DFT results

| Compound | Symmetry | Case | Method | Remark | Result | lab value |
|---|---|---|---|---|---|---|
| monoclinic TaGa11La6O28 | C2, no. 5 | - | DFT (r2SCAN) | - | shear modulus 43 GPa; Young's modulus 116 GPa | - |
| lonsdaleite silicon(0001) slab | - | - | DFT (r2SCAN) | - | surface energy 1.80 J/m2 | Si (Fd-3m): surface energy = 1.23 J/m² ({111} implied) |
| orthorhombic GaLaBaO4 | P212121, no. 19 | - | DFT (r2SCAN) | - | calculated least direct gap 4.70 eV | - |
| YHf5N6 | C2/m | - | DFT (r2SCAN) | - | density 12.30 g/cm³; energy above competing phases 43 meV/atom; cohesive energy 7.28 eV/atom; states at Fermi level 0.28 per eV per atom | - |
| zinc-blende InAs | F-43m | - | HSE06 with spin-orbit coupling | - | band gap with spin-orbit coupling in HSE06 0.30 eV; split-off energy of the valence edge in HSE06 0.389 eV; spin splitting at the valence edge in HSE06 0.000 meV; spin splitting at the conduction edge in HSE06 0.000 meV; linear coefficient of the conduction edge's spin splitting in HSE06 0.00 eV Å; share of Rashba's pattern in the conduction edge's spins in HSE06 0.00 % | band gap = 0.36 eV (zinc blende) |
| tetragonal potassium hypomanganate | I-42m, no. 121 | - | DFT (r2SCAN) | - | calculated band gap 2.08 eV | - |
| Ba2Pt10H | Cmm2 | - | DFT (r2SCAN) | - | calculated band gap 0.00 eV | - |
| rhombohedral silicon oxide phosphate(0001) slab | R-3, no. 148 | - | DFT (r2SCAN) | - | surface energy 1.39 J/m2 | - |
| Cs12Pb11GaBr24Cl12 | Cm | - | HSEsol | the magnetic order is undecided | largest atomic moment 0.28 μB; magnetisation 0.01 T | - |
| tetragonal Hg4MgTe5(100) slab | I-4, no. 82 | - | DFT (r2SCAN) | - | surface energy 0.14 J/m2 | - |
| KHoTe2 | R-3m | (10-14) surface | r²SCAN+rVV10 | - | surface energy 0.41 J/m2 | - |
| triclinic ZnNi3Si2 | P1, no. 1 | - | DFT (r2SCAN) | - | volume 11.3 Å³/atom | - |
| hexagonal Sn3Sc2O9 | P63/mcm, no. 193 | - | DFT (r2SCAN) | - | static permittivity 11.9 | - |
| BaMg12 | I4/mmm | - | DFT-PBEsol | - | volume 25.1 Å³/atom | - |
| trigonal Bi2Sr5Te2S6 | P-3m1, no. 164 | - | r²SCAN+rVV10 | - | step in the vacuum level across a free layer 0.00 eV | - |
| α-Bi2O5Se | - | - | hybrid DFT (HSE06) | - | calculated band gap 4.06 eV | - |
| CaIrSi2 | Cmcm | (001) surface | DFT (r2SCAN) | - | surface energy 1.27 J/m2 | - |
| CO2 | R-3c | (10-11) surface | DFT (r2SCAN) | - | surface energy 0.06 J/m2 | - |
| monoclinic Ti2SbSe6 | C2/m, no. 12 | - | rev-vdW-DF2 | - | volume 24.0 Å³/atom | - |
| cubic Al31W | Pm-3m, no. 221 | - | DFT (r2SCAN) | - | net moment 0.00 μB/atom | - |
| perovskite calcium stannate | - | - | r²SCAN+U | - | energy of formation -2.59 eV/atom | - |
| LiMg3Rh2 | P-3m1 | (10-14) surface | DFT (r2SCAN) | - | work function 3.93 eV | - |
| Lu2Zn17 | R-3m | - | DFT (r2SCAN) | - | density 8.43 g/cm³; energy above competing phases -8 meV/atom; cohesive energy 2.01 eV/atom; states at Fermi level 0.21 per eV per atom | - |
| orthorhombic HoNaGeO4 | Pnma, no. 62 | - | DFT (r2SCAN) | 4f moments left out | net moment 0.00 μB/atom | - |